Simulation summary

- 180° polarization domain wall on the (010) plane of orthorhombic Zr₀.₉₁₁Si₀.₀₈₉O₂ (space group No. 29, Pca2_1), wall type with switched tetragonal distortion and zero relative shift of the polar layers, equivalent locally to Pbca, one random distribution of the cations, 168 sites in the model: HSE06 on r2SCAN+rVV10 geometries (remark: not checked against measurements; a lower form on the path isn't counted) wall energy 57 mJ/m²
- O₃* on O-precovered Rh(111), 9.9 O nm⁻², lateral cell area: 1.01 nm²: r2SCAN+rVV10//rev-vdW-DF2 (remark: the same calculation in rev-vdW-DF2 missed its lab check on clean surfaces; the layer rearranges into a higher form than its reference, and a lower one may exist; it may split as it lands; the search may have missed a lower arrangement of the layer; the slab's lower magnetic state isn't used) adsorbate binding energy (negative = attractive) -1.51 eV
- Pb-doped m-HfO₂ (P21/c), 6.25 cat% Pb, with 3.12% compensating O vacancies, no applied stress, one SQS realization with cell contents Hf₃₀Pb₂O₆₂: DFT (LDA) (remark: not checked against measurements) energy relative to the polar o-phase (Pca2_1) -13.9 meV per formula unit
- fluorinated hexagonal wurtzite (P6_3mc) ZnO(101̄0) with 11.9 F/nm², reaction Zn* + 2 F* + iPrOH(g) → Zn vacancy + ZnF(OiPr)(g) + HF(g) at a top Zn atom (originally bonded to 4 F and 1 O), A = 1.34 nm² per surface cell: HSE06-D3(BJ)//r2SCAN+rVV10 (remark: r2SCAN+rVV10 missed its lab check on which materials etch; the surface is metastable, as it has a lower form) overall reaction energy, normalised to the number of atoms removed 2.88 eV
- orthorhombic Hf₀.₅Zr₀.₅O₂ sandwiched between W(001) electrodes, O atom (bonded to 2 Hf at 2.10 to 2.14 Å and 2 W at 2.17 Å; 1.5 Å into the orthorhombic Hf0.5Zr0.5O2 from the electrode's outer plane that the polarization points towards) in a stack: LAK ΔSCF on r2SCAN geometries (remark: atoms' shifts narrowly missed their lab check; one small model of the interface; the shift's zero is unsure by a few tenths of an eV) ΔBE(O 1s) vs. the o-Hf₀.₅Zr₀.₅O₂ mean at 3–5.5 Å from the metal -0.01 eV
- InGaZnO₄ in a low-density amorphous state at 5.24 g/cm³, In atom (neighbours O at 2.13, 2.18, 2.18, 2.23, 2.25 and 2.31 Å; nearest metal Zn at 3.17 Å; 3.55 Å from the defect) at interstitial H (charge 0; as H on metal; nearest metals Zn at 1.8 Å, In at 2.4 Å, Zn at 2.6 Å, In at 2.7 Å and Zn at 2.8 Å): LAK on r2SCAN geometries (remark: a learned potential made the glass; the structure isn't a minimum in HSE06; this form is never the stable one in HSE06) s-orbital spin population in the atom's PAW sphere -0.002 electrons, p component of the local spin magnetization in the PAW sphere -0.002 electrons, on-site d spin population (PAW sphere) 0.000 electrons
- bare TiN(100) surface, MoOCl4 adsorbed on a full inhibitor layer of pyridine (bound by pyridine → C5H4N* + ½ H2; 4.5 per nm²), slab cell with a surface area of 1.78 nm²: transition-state theory on r2SCAN+rVV10 (remark: not checked against measurements; each molecule is taken to wait as the bound ion; the adsorbed precursor is ionized, so this holds only at about one per cell; with estimated vibrations) Arrhenius parameter Ea of molecular desorption at 400 °C 2.63 eV, log10 of the prefactor of molecular desorption in s⁻¹ at 400 °C 16.6, log10 of the molecular desorption rate constant in s⁻¹ at 250 °C -8.7, log10 of the molecular desorption rate constant in s⁻¹ at 400 °C -3.1, log10 of the molecular desorption rate constant in s⁻¹ at 550 °C 0.5
- electron-induced cleavage of a free V(OH)₄ molecule into neutral V(OH)₃, the OH⁺ fragment ion and 2 outgoing electrons: CCSD(T)//ωB97X-D3(BJ) (remark: not checked against measurements; some of this molecule's thresholds have a large triples correction) thermochemical threshold Eth(0 K) 16.97 eV